{"formula": "an isolated pair of neutral Ge and Mo atoms", "case": "lowest electronic state found, relative to the separate atoms", "xc": "scalar-relativistic ωB97M-V", "remark": "not checked against measurements", "interatomic potential at 1.3 Å [eV]": 40.91, "interatomic potential at 1.4 Å [eV]": 25.82, "interatomic potential at 1.5 Å [eV]": 15.83, "interatomic potential at 1.6 Å [eV]": 9.303, "interatomic potential at 1.8 Å [eV]": 2.229, "interatomic potential at 2 Å [eV]": -0.430}
{"formula": "InGaZnO4 (amorphous)", "case": "Ga atom (bonded to 4 O; 3.11 Å from the defect) at an O vacancy (charge +2; the missing O was bonded to 2 In and 1 Zn; nearest metals Zn at 2.1 Å, In at 2.2 Å, In at 2.4 Å, Ga at 3.1 Å and Ga at 3.4 Å)", "xc": "HSE06 on r²SCAN geometries", "remark": "such values missed their lab check; a learned potential made the glass", "⁷¹Ga C_Q [MHz]": -13.2}